Calculated properties

clean Ta(110) surface, Ta atom (in Cl3Ta; bonded to 3 Cl, and to 4 Ta of the surface) of reacted TaCl5 (split into Cl3Ta (on Ta) and 2 × Cl (on Ta)), surface coverage 0.81 nm⁻² | RPBE ΔSCF on r2SCAN+rVV10 geometries (remark: not checked against measurements; other products may be lower; less sure for a transition metal in a compound) | shift in Ta 4f7/2 core ionisation energy (binding energy plus adsorbate-free surface work function) relative to tantalum attached to 5 Cl in TaCl5 gas -5.83 eV